DFT results

ScZr4B4C3 (P-3m1, #164)
functional: r²SCAN
total magnetic moment per atom: 0.00 Bohr magnetons per atom

Sr2HfO4 (Pbca, #61)
functional: r²SCAN
total magnetic moment per atom: 0.00 Bohr magnetons per atom